compound; symmetry; case; experiment; theory; remark; result
Heusler TiRu2Al; -; neutral Ti antisite on the Ru site (TiRu), 32-atom cell; -; AM05; doubtful; density of states within about 0.4 eV of the Fermi level 0.610 states/eV per atom
CuPt-ordered GaAs0.5Sb0.5; R3m; -; -; LDA; doubtful; density of states within about 0.2 eV of the Fermi level 0.038 states/eV per atom
ordered SnS1.75Se0.25; P3m1; As on the S site (AsS) (site 3 of 7), 1 in 21; -; rev-vdW-DF2; -; "net spin moment of the cell 1 μB; largest spin moment on one atom 0.209 μB"
Tc2Al; I4/mmm; -; -; AM05; -; density of states within about 0.4 eV of the Fermi level 0.482 states/eV per atom
Ga2Al2N3P; P3m1; S on the P site (SP), 1 in 4; -; PBE+D3(BJ); -; substitution energy -0.44 eV
ordered CdSe0.2Te0.8; R3m; (11-20) surface, 9.2 Å film; -; PBE; -; "mean distance to the nearest neighbour 2.761 Å; distance between the film's outermost nuclei 7.549 Å; shortest distance between two atoms 2.621 Å"
L12 Fe3Pd; Pm-3m; neutral N interstitial, 32-atom cell; -; PBE; -; "density of states within about 0.4 eV of the Fermi level 1.055 states/eV per atom; spin polarisation near the Fermi level -55.50 %; largest spin moment on one atom 2.708 μB"
GeSb2Se2Te2; -; sheet; -; PBE; doubtful; electron affinity 5.16 eV
orthorhombic perovskite KNbO3; -; neutral Nb vacancy (VNb), under -1% of biaxial strain in the (100) plane, 30-atom cell; -; PBEsol; -; "net spin moment of the cell 1 μB; largest spin moment on one atom 0.299 μB"
Tl2O; -; neutral Tl vacancy (VTl) in a sheet, 36-atom cell; -; r2SCAN+D3(BJ)-ATM; doubtful; "net spin moment of the cell 0.000 μB; largest spin moment on one atom 0.000 μB"
cubic antiperovskite Ba3NSb; Pm-3m; -; -; PBE; -; "lattice constant a 5.524 Å; density 5.396 g/cm³; mean distance to the nearest neighbour 2.991 Å; mean distance from Ba to its 2 nearest neighbours 2.762 Å"
Cs2SnI6 double perovskite; -; (111) surface, 13.3 Å film; -; PET-MAD-S 1.6 (machine-learned potential); -; surface energy 0.07 J/m²
CaMnSi; P4/nmm; (100) surface, 3.9 Å film; -; LDA; -; net magnetic moment 0.93 μB per atom
ordered In0.5Ga0.5P0.5Sb0.5; Cm; -; -; PBEsol; -; formation energy -0.11 eV per atom
rutile-type SiO2; -; (110) surface, 8.9 Å film; SiO2 (amorphous): ionisation energy 9.4 eV; rVV10; -; ionization potential 7.83 eV
Zr3VN4; Cmmm; -; -; PBEsol; -; "density 7.141 g/cm³; mean distance to the nearest neighbour 2.207 Å; lattice constant a 6.268 Å; lattice constant b 8.909 Å; lattice constant c 3.170 Å; mean distance from Zr to its 6 nearest neighbours 2.243 Å"